DFT results

We ran r2SCAN+rVV10 on an N atom (in H3N2; bonded to 2 H and N, and to Zn of the surface) of the adsorbed product of the step N2H4 → NHNH2* + H* (N2H4 dissociates at a bond to H) on clean (10-10) surface of wurtzite ZnO (adsorbed at a surface density of 0.75 × 10¹⁴ per cm²) (remark: the product may have lower forms) and found that its bonded N–H distance is 1.02 Å, its nitrogen–nitrogen bond length is 1.47 Å, its d(N–Zn_surf) is 2.05 Å and its vertical offset Δz from the highest non-H atom of the pre-adsorption surface is 1.7 Å.

We ran r2SCAN+rVV10 on an N atom (in H3N2; bonded to H and N, and to 2 Cu of the surface) of the adsorbed product of the step N2H4 → NHNH2* + H* (N2H4 dissociates at a bond to H) on adsorbate-free Cu (111) facet (adsorbed at a surface density of 1.14 × 10¹⁴ per cm²) (remark: the product may have lower forms) and found that its bonded N–H distance is 1.02 Å, its nitrogen–nitrogen bond length is 1.45 Å, its shortest N(adsorbate)–Cu(surface) bond length is 1.95 Å, its d_max(N–Cu_surf) is 2.01 Å and its vertical offset Δz from the highest non-H atom of the pre-adsorption surface is 1.6 Å.

When an N atom (in NH2; bonded to 2 H, and to Ga of the surface) of the adsorbed product of the step NH3 → NH2* + H* (NH3 dissociates at a bond to H) on bare GaAs(110) (coverage 0.74 per nm²) is calculated with r2SCAN+rVV10 (remark: the product may have lower forms), the bonded N–H distance is 1.01 Å, the d(N–Ga_surf) is 1.85 Å and the vertical offset Δz from the highest non-H atom of the pre-adsorption surface is 1.4 Å.

We ran r2SCAN+rVV10 on an N atom (in H3N2; bonded to H and N, and to Ti of the surface; accepting an H bond from O) of the adsorbed product of the step OH* + N2H4 → NHNH2* + H2O on (001)-oriented anatase TiO2 after surface hydroxylation (4.7 × 10¹⁴ terminal OH groups/cm²) (adsorbed at a surface density of 0.78 × 10¹⁴ per cm²) (remark: the real surface's full reconstruction is left out; the product may have lower forms) and found that its bonded N–H distance is 1.02 Å, its nitrogen–nitrogen bond length is 1.41 Å, its d(N–Ti_surf) is 1.97 Å, its H···A hydrogen-bond length (accepted from O) is 1.53 Å and its vertical offset Δz from the highest non-H atom of the pre-adsorption surface is 0.1 Å.

We ran r2SCAN+rVV10 on a surface N atom (bonded to 2 H, O and Hf; donating an H bond to O; 0.1 Å above the adsorbate-free surface's top heavy atom) beside reacted XeF2 (split into Xe (with no bond to the surface) and 2 × F (on Hf)) on aminated monoclinic HfO2(001) with 3.8 × 10¹⁴ cm⁻² bridging NH2 and 3.8 × 10¹⁴ cm⁻² bridging OH (adsorbed at a surface density of 0.95 × 10¹⁴ per cm²) (remark: the surface is metastable, as it has a lower form; other products may be lower) and found that its bonded N–H distance is 1.02 Å, its bonded N–O distance is 1.44 Å, its bonded N–Hf distance is 2.35 Å and its H···A contact length of the donated hydrogen bond (A = O) is 2.23 Å.

We ran r2SCAN+rVV10 on a surface N atom (bonded to H and 3 Ti, and to Ti of the adsorbate; donating an H bond to I; 0.1 Å above the adsorbate-free surface's top heavy atom; one of 2 alike) beside the adsorbed product of the step N-H* + TiI4 → N-TiI3* + HI on (111) surface of TiN with a full NH overlayer where the next nitrogen layer would lie (adsorbed at a surface density of 1.08 × 10¹⁴ per cm²) (remark: an idealized termination; the product may have lower forms) and found that its bonded N–H distance is 1.03 Å, its shortest N-Ti bond distance is 2.08 Å, its distance from N to its farthest bonded Ti neighbor is 2.16 Å, its N–Ti(ads) bond length is 2.16 Å and its H···A contact length of the donated hydrogen bond (A = I) is 2.72 Å.